First-principles data

According to r²SCAN, Mg$_{5}$Pd$_{6}$P in Cmmm has a Fermi-level density of states of 0.37 per eV per atom.
At the r²SCAN level, ordered Mg$_{2}$Sn$_{0.5}$Si$_{0.5}$ in R-3m shows an electron band mass of 0.28 mₑ. When Mg2Sn0.5Si0.5 (alloy, Fm-3m) is measured, the electron mass is 0.9 m_e (1.9e+20 carriers per cm³, density-of-states, from Sommerfeld coefficient, Sb-doped (y = 0.01), low-temperature heat capacity).
At the r2SCAN+U level, tavorite LiFe(PO$_{4}$)(OH) shows a 11 component of the elastic stiffness tensor in Voigt notation of 187 GPa, a 12 component of the elastic stiffness tensor in Voigt notation of 54.3 GPa, a 13 component of the elastic stiffness tensor in Voigt notation of 40.1 GPa, a 22 component of the elastic stiffness tensor in Voigt notation of 208 GPa, a 23 component of the elastic stiffness tensor in Voigt notation of 65.6 GPa and a 33 component of the elastic stiffness tensor in Voigt notation of 150 GPa.
At the r2SCAN+U+rVV10 level, NiRh$_{2}$F$_{11}$ in Iba2 shows an E$_{form}$ of -1.68 eV atom⁻¹.
According to r2SCAN+rVV10, C$_{13}$H$_{9}$BrF$_{3}$N in P2$_{1}$/m has an E$_{form}$ of -0.29 eV atom⁻¹.
According to r²SCAN, LaZn$_{11}$Al in C2/m has a 5d orbital population per La atom (occupied states) of 3.4, a DOS-weighted average of E − E$_{F}$ over occupied La 5d states of -2.36 eV, a 4f orbital population per La atom (occupied states) of 0.2, a DOS-weighted average of E − E$_{F}$ over occupied La 4f states of -1.84 eV, a 3d orbital population per Zn atom (occupied states) of 10 and a DOS-weighted average of E − E$_{F}$ over occupied Zn 3d states of -7.86 eV.
At the r²SCAN level, Y$_{2}$Rh$_{3}$IrP$_{4}$ in P-4m2 shows an electronic density of states N(E$_{F}$) with SO coupling of 0.38 per eV per atom and a spin-orbit-corrected cohesive energy E$_{coh}$ of 5.54 eV atom⁻¹.
At the r2SCAN+rVV10 level, C$_{6}$H$_{6}$B$_{2}$O$_{4}$F$_{2}$ in P-1 shows a hole effective mass m$_{h}$* at 3° from [100] of 1.7 mₑ and a m$_{h}$* (5° from b) of 8.7 mₑ.
At the r²SCAN level, Ba$_{2}$PrSbO$_{6}$ in Fm-3m shows a 11 component of the elastic stiffness tensor in Voigt notation of 275 GPa, a 12 component of the elastic stiffness tensor in Voigt notation of 65.0 GPa and a 44 component of the elastic stiffness tensor in Voigt notation of 46.3 GPa.
According to r²SCAN, ScZr$_{2}$ZnO in P4/mmm has a reflectivity (450 nm) of 52 %, a reflectivity (550 nm) of 52 %, a reflectivity (633 nm) of 50 % and a reflectivity (650 nm) of 51 %.
At the r²SCAN level, UMoC$_{2}$ in Pnma shows an E$_{form}$ of -0.38 eV atom⁻¹.
At the r²SCAN level, Ba$_{6}$IrF in R-3 shows an average volume per atom of 45.8 Å³/atom.